AlN, Vac_Al–Zr_Al complex, charge +1, spin 3/2, about Cs symmetry, nucleus: N with 2 Al at 1.84 to 1.85 Å and 1 Zr at 1.96 Å, 3.27 Å from the atom with the most spin by PBEsol on HSE06 geometries (remark: the ground state is unsure) => isotropic ¹⁴N hyperfine coupling a 5.35 MHz, axial ¹⁴N hyperfine coupling b (A∥ = a + 2b) 3.45 MHz, net spin on the atom (in its Voronoi cell) 0.240 electrons
GaN, Ge_Ga–Cd_Ga complex, charge +1, spin 1/2, about C1 symmetry, nucleus: N with 3 Ga at 1.90 to 1.93 Å and 1 Cd at 2.13 Å, 3.54 Å from the atom with the most spin by DD-PBE0 on HSE06 geometries => isotropic ¹⁴N hyperfine coupling a 1.99 MHz, axial ¹⁴N hyperfine coupling b (A∥ = a + 2b) 3.90 MHz, quadrupole coupling eQVzz/h of ¹⁴N 0.64 MHz, net spin on the atom (in its Voronoi cell) 0.074 electrons
c-BN, Vac_B–O_N complex, charge -1, spin 1/2, about Cs symmetry, nucleus: N with 3 B at 1.47 to 1.49 Å, 2.74 Å from the atom with the most spin, mean of 2 alike by HSE06 hybrid DFT => isotropic ¹⁴N hyperfine coupling a 11.9 MHz, axial ¹⁴N hyperfine coupling b (A∥ = a + 2b) 5.22 MHz, quadrupole coupling eQVzz/h of ¹⁴N -2.53 MHz, field-gradient asymmetry η 0.05, net spin on the atom (in its Voronoi cell) 0.092 electrons, net s spin on the atom (in its PAW sphere) 0.005 electrons